Simulation summary

| crystal | case | method | remark | C_Q (e²qQ/h) of ¹⁷O [MHz] |
|---|---|---|---|---|
| amorphous InGaZnO4 of low density (5.24 g/cm³) | O atom (bonded to 2 In and 1 Ga at 1.83 to 2.18 Å), defect-free, quenched sample 5 | r2SCAN with semicore states | such values missed their lab check; a learned potential made the glass | 5.75 |